Simulation summary

r2SCAN ΔSCF on r2SCAN+rVV10 geometries gives an F atom (bonded to C; one of 6 alike) of intact adsorbed hexafluoroacetylacetone (enol) on bare NiAl(110) (coverage 1.08 per nm²) (remark: not checked against measurements) a core-level F 1s binding-energy shift (relative to F bonded to C in gaseous Hhfac, a mean over 6 such atoms, after adding the adsorbate-free surface's work function) of -2.13 eV, an initial-state part of the F 1s shift (relative to F bonded to C in gaseous Hhfac, a mean over 6 such atoms, after adding the adsorbate-free surface's work function) of -0.23 eV and a final-state (screening) part of the F 1s shift (relative to F bonded to C in gaseous Hhfac, a mean over 6 such atoms, after adding the adsorbate-free surface's work function) of -1.90 eV.
PBEsol ΔSCF on r2SCAN geometries predicts that Hf on In's site next to interstitial F in bixbyite In2O3 (Ia-3) (charge 0, on the In site with 6 O at 2.13 to 2.23 Å, atom: F with 1 Hf at 2.10 Å, 2 In at 2.21 to 2.27 Å and 6 O at 2.35 to 2.69 Å, part of the defect) (remark: such values missed their lab check, which had only other elements) has a ΔEB(F 1s) relative to F_O (q = +1) of -1.03 eV.
r2SCAN ΔSCF on r2SCAN+rVV10 geometries predicts that an F atom (bonded to Al of the surface; the higher in binding energy of 2 such) of reacted hexafluorobutadiene (split into 3 × F (on Al) and C4F3 (on Al and N)) on bare AlN(10-10) surface (adsorbate coverage of 1.08 per nm²) (remark: not checked against measurements; other products may be lower) has an EB(F 1s) minus EB of F bonded to C in gaseous C4F6 (F–C 1.31 Å) of -5.54 eV, an initial-state part of the F 1s shift (relative to F bonded to C in gaseous C4F6, F-C 1.31 Å) of -4.27 eV and a final-state (screening) part of the F 1s shift (relative to F bonded to C in gaseous C4F6, F-C 1.31 Å) of -1.27 eV.
HSE06 ΔSCF on r2SCAN+rVV10 geometries gives an F atom (in F5Mo; bonded to Mo, and to Hf of the surface) of reacted MoF6 (split into F5MoO (with O from the slab, on Hf) and F (on Hf)) on monoclinic HfO2(001) hydroxylated to 7.6 bridged OH groups/nm² (adsorbate coverage of 0.95 per nm²) (remark: not checked against measurements; other products may be lower) a F 1s BE shift (reference: F attached to Mo in MoF6 vapor) of -3.30 eV.
r2SCAN ΔSCF on r2SCAN+rVV10 geometries predicts that an F atom (bonded to Ge of the surface) of reacted NF3 (split into FN (on Ge and Si), F (on Si) and F (on Ge)) on Si0.5Ge0.5(100)(2×1) surface with one chlorine atom bonded to each end of every dimer (adsorbate coverage of 0.82 per nm²) (remark: not checked against measurements; one random arrangement of the alloy; other products may be lower) has a F 1s BE shift (reference: F attached to N in NF3 vapor) of -4.80 eV, an initial-state term of ΔEB(F 1s) relative to F attached to N in NF3 gas of -2.11 eV and a final-state component ΔE_final of the F 1s shift from F bonded to N in NF3 gas of -2.69 eV.
r2SCAN ΔSCF on r2SCAN+rVV10 geometries predicts that an F atom (in F4P; bonded to P; F-P 1.55 Å; one of 2 alike) of reacted PF5 (split into F4HOP (with OH from the slab, with no bond to the surface) and F (on Al)) on hydroxyl-covered (0001) face of alpha-Al2O3 bearing 15.3 bridged OH groups per square nanometre (adsorbate coverage of 0.73 per nm²) (remark: not checked against measurements; other products may be lower) has a core-level F 1s binding-energy shift relative to F bonded to P in gaseous PF5, a mean over 5 such atoms of -2.14 eV, an initial-state contribution to the F 1s core-level shift relative to F bonded to P in gaseous PF5, a mean over 5 such atoms of -1.25 eV and a ΔBE_final(F 1s) vs. F bonded to P in gas-phase PF5, averaged over 5 atoms of this kind of -0.89 eV.
r2SCAN ΔSCF on r2SCAN+rVV10 geometries predicts that an F atom (bonded to H, and to Ti of the surface; donating an H bond to O) of intact adsorbed HF on clean (101) face of TiO2 in the anatase structure (adsorbate coverage of 0.86 per nm²) (remark: not checked against measurements) has a F 1s BE shift (reference: F attached to H in HF vapor) of -1.77 eV, an initial-state term of ΔEB(F 1s) relative to F attached to H in HF gas of 0.89 eV and a final-state component ΔE_final of the F 1s shift from F bonded to H in HF gas of -2.66 eV.
PBEsol ΔSCF on r2SCAN+rVV10 geometries predicts that an F atom (bonded to C, and to Si of the surface) of intact adsorbed hexafluorobutadiene on clean β-Si3N4(0001) surface (adsorbate coverage of 0.67 per nm²) (remark: not checked against measurements; the surface is metastable, as it has a lower form; at best metastable, as a reacted form is lower; less sure, as electrons probably drifted into a level that the hole pulls down) has a F 1s CLS (ref. F bonded to C in C4F6 gas, heavy-neighbour distance 1.35 Å) of 1.56 eV.